r2SCAN meta-GGA predicts that orthorhombic Ti$_{5}$Sb in Cmmm, no. 65 has a ρ$_{calc}$ of 5.61 g/cm3, a ΔE vs. competing phases of 29 meV atom⁻¹, a cohesion energy of 4.59 eV per atom and an electronic density of states at the Fermi level N(E$_{F}$) of 0.89 per eV per atom.
r2SCAN0 predicts that BaBe2(PO4)2 in P-3m1 has a volume of 12.5 A^3/atom.
r2SCAN meta-GGA gives the (10$\bar{1}$1) hexagonal ScNi$_{5}$ surface in P6/mmm, no. 191 a surface formation energy of 2.22 J/m2.
r2SCAN+U predicts that monoclinic V$_{2}$OF$_{8}$ in P2/c, no. 13 has a volume of 14.0 A^3/atom.
HSE06 hybrid DFT predicts that CsK(OH)2 in I4/mcm has a calculated E$_{g}$ (direct) of 5.47 eV.
HSE06 hybrid DFT predicts that Sr5Ca3Si4 in Pm has a calculated VBM–CBM gap of 0.82 eV.
r2SCAN+rVV10 gives monoclinic Ta$_{2}$NbTe$_{6}$ in C2/m, no. 12 a volume of 26.8 A^3/atom.
r2SCAN meta-GGA gives the (210) orthorhombic BaAu surface in Pnma, no. 62 an E$_{vac}$ − E$_{F}$ of 2.37 eV.